Ti2Re (No. 164) / the Boltzmann equation for a metal (r2SCAN, scaled by Ziman's formula, with PBEsol's spin-orbit correction) / r2SCAN Ziman electron-phonon resistivity at 77 K, SOC-corrected where applicable: 2.95 μΩ cm